Computed values

We ran PBEsol on Ba2Pt4GeSb3 [P-4m2] (remark: doubtful) and found that its density of states within about 0.2 eV of the Fermi level is 0.556 states/eV per atom.

When Ga2SbAs [Pmn2_1, No. 31] is calculated with PBEsol, the volume is 25 Å³/atom.

When Ga2B3N5 [Cm, No. 8] (+0.75% (010) biaxial strain) is calculated with r2SCAN (remark: doubtful), the hole mass (harmonic mean over directions) is 0.636 m_e.

We ran PBEsol on MgGeS3 [C2/c] and found that its mean electron mass is 0.30 m_e.